Calculated properties

| Crystal | Case | Functional | Remark | E_kin of the remaining atoms at the final time step (336 fs) [eV] | Potential energy change at the end of the simulation (336 fs) [eV] | Final energy loss to the surrounding solid through damping after 336 fs [eV] |
|---|---|---|---|---|---|---|
| initially bare W(110), after adding 14.2 O per nm² | one impact of a neutral 25 eV Ar atom, incident along the normal, aimed at a point 0.1 Å from the highest W atom, on a line that passes 1.59 Å from O 1.2 Å above the top and 1.61 Å from O 1.2 Å above the top, slab at 0 K | r²SCAN molecular dynamics | one trajectory, not a mean | 6.97 | 7.24 | 2.45 |